ordered Hf₀.₅Zr₀.₅O₂ (Pc), (v_O + La_Hf) complex, polar orthorhombic phase, Hf and Zr in alternate (001) planes, charge -2, spin 1/2, on the O site with 2 Hf and 1 Zr at a mean 2.11 Å, about C1 symmetry, nucleus: Hf with 6 O at 2.06 to 2.27 Å, 3.36 Å from the atom with the most spin by DD-PBE0 on HSE06 geometries (remark: hardly checked against measurements for such a metal; the isotropic part lacks core polarization) -> isotropic hyperfine coupling constant of ¹⁷⁷Hf -24.1 MHz, ¹⁷⁷Hf dipolar HFC A_dip (A∥ = A_iso + 2A_dip) 2.43 MHz
monoclinic HfO2 (P21/c), Nb on Hf's site next to Zr on Hf's site, charge -1, spin 1, about C1 symmetry, nucleus: Hf with 7 O at 2.04 to 2.26 Å, 3.41 Å from the atom with the most spin by PBEsol on HSE06 geometries (remark: hardly checked against measurements for such a metal; the isotropic part lacks core polarization) -> isotropic hyperfine coupling constant of ¹⁷⁷Hf 6.85 MHz, ¹⁷⁷Hf dipolar HFC A_dip (A∥ = A_iso + 2A_dip) -0.13 MHz
theta-Al₂O₃, (Hᵢ + Hf_Al) complex, charge +1, spin 1/2, on the Al site with 6 O at a mean 1.93 Å, about Cs symmetry, nucleus: Hf with 6 O at 2.02 to 2.22 Å and 1 H at 2.48 Å, part of the defect, 2.48 Å from the atom with the most spin by r2SCAN on HSE06 geometries (remark: hardly checked against measurements for such a metal; this charge is never the stable one; the orbital term is left out, and may be large; the isotropic part lacks core polarization) -> isotropic hyperfine coupling constant of ¹⁷⁷Hf 114 MHz, ¹⁷⁷Hf dipolar HFC A_dip (A∥ = A_iso + 2A_dip) 6.42 MHz
monoclinic ZrO2 (P21/c), C on O's site next to Hf on Zr's site, charge -1, spin 1/2, on the O site with 4 Zr at a mean 2.21 Å, about C1 symmetry, nucleus: Hf with 6 O at 2.08 to 2.25 Å and 1 C at 2.23 Å, part of the defect, 2.23 Å from the atom with the most spin by PBEsol on HSE06 geometries (remark: this charge is never the stable one; the isotropic part lacks core polarization) -> isotropic hyperfine coupling constant of ¹⁷⁷Hf -14.8 MHz, ¹⁷⁷Hf dipolar HFC A_dip (A∥ = A_iso + 2A_dip) -0.40 MHz
AlN (aluminum nitride), (Hf_Al + Ge_Al) complex, charge -1, spin 1/2, about Cs symmetry, nucleus: Hf with 4 N at 2.00 to 2.23 Å and 1 Ge at 2.59 Å, part of the defect and with the most spin by r2SCAN on HSE06 geometries (remark: hardly checked against measurements for such a metal; the orbital term is left out, and may be large; the isotropic part lacks core polarization) -> isotropic hyperfine coupling constant of ¹⁷⁷Hf -17.2 MHz, ¹⁷⁷Hf dipolar HFC A_dip (A∥ = A_iso + 2A_dip) -7.31 MHz
quartz (SiO₂) (P3₂21), (Cuᵢ + Hf_Si) complex, charge 0, spin 1/2, about C1 symmetry, nucleus: Hf with 4 O at 1.93 to 1.98 Å and 1 Cu at 2.61 Å, part of the defect, 2.61 Å from the atom with the most spin by DD-PBE0 on HSE06 geometries (remark: hardly checked against measurements for such a metal; this charge is never the stable one; the isotropic part lacks core polarization) -> isotropic hyperfine coupling constant of ¹⁷⁷Hf 282 MHz, ¹⁷⁷Hf dipolar HFC A_dip (A∥ = A_iso + 2A_dip) 11.2 MHz
bixbyite In₂O₃, (Oᵢ + Hf_In) complex, charge 0, spin 1/2, on the In site with 6 O at a mean 2.19 Å, about C1 symmetry, nucleus: Hf with 7 O at 2.01 to 2.21 Å, part of the defect, 2.01 Å from the atom with the most spin by HSE06 (remark: this charge is never the stable one; the isotropic part lacks core polarization) -> isotropic hyperfine coupling constant of ¹⁷⁷Hf -22.9 MHz, ¹⁷⁷Hf dipolar HFC A_dip (A∥ = A_iso + 2A_dip) -0.62 MHz
hafnon (HfSiO₄), (v_Hf + P_Si) complex, charge 0, spin 1/2, about C1 symmetry, nucleus: Hf with 8 O at 1.97 to 2.36 Å, 2.36 Å from the atom with the most spin by DD-PBE0 on HSE06 geometries (remark: this charge is never the stable one; the isotropic part lacks core polarization) -> isotropic hyperfine coupling constant of ¹⁷⁷Hf -11.9 MHz, ¹⁷⁷Hf dipolar HFC A_dip (A∥ = A_iso + 2A_dip) -0.51 MHz